[HSE06 with spin–orbit coupling] Ag2Al2TeS3 [No. 5], holes: S (900 K, doping 1e+18 cm⁻³) = 809 μV K⁻¹, S (900 K, doping 1e+19 cm⁻³) = 611 μV K⁻¹, S (900 K, doping 1e+20 cm⁻³) = 412 μV K⁻¹, S (900 K, doping 1e+21 cm⁻³) = 213 μV K⁻¹
[r2SCAN with spin–orbit coupling] ZnSnAs2 [No. 115], free carriers (electrons) (remark: The undoped crystal's own electrons and holes change the coefficient by 10 μV/K or more up to 10¹⁸ per cm³ at 600 K and up to 10¹⁹ at 900 K, and the second set's often at heavier doping and lower temperature too. Those values hang on the gap, and on giving electrons and holes the same relaxation time. r2SCAN usually makes a gap too narrow. HSE06 gives these bands a gap of 0.42 eV): S (900 K, doping 1e+18 cm⁻³) = -117 μV K⁻¹, S (900 K, doping 1e+19 cm⁻³) = -172 μV K⁻¹, S (900 K, doping 1e+20 cm⁻³) = -118 μV K⁻¹
[HSE06 with spin–orbit coupling] AgBiP2S6 [No. 2], holes: S (900 K, doping 1e+18 cm⁻³) = 711 μV K⁻¹, S (900 K, doping 1e+19 cm⁻³) = 514 μV K⁻¹, S (900 K, doping 1e+20 cm⁻³) = 315 μV K⁻¹, S (900 K, doping 1e+21 cm⁻³) = 121 μV K⁻¹
[r2SCAN with spin–orbit coupling] SrP [No. 189], holes (remark: The undoped crystal's own electrons and holes change the coefficient by 10 μV/K or more up to 10¹⁹ per cm³ at 900 K, and the second set's often at heavier doping and lower temperature too. Those values hang on the gap, and on giving electrons and holes the same relaxation time. r2SCAN usually makes a gap too narrow. HSE06 gives these bands a gap of 1.12 eV): S (900 K, doping 1e+18 cm⁻³) = 93 μV K⁻¹, S (900 K, doping 1e+19 cm⁻³) = 430 μV K⁻¹, S (900 K, doping 1e+20 cm⁻³) = 257 μV K⁻¹, S (900 K, doping 1e+21 cm⁻³) = 93 μV K⁻¹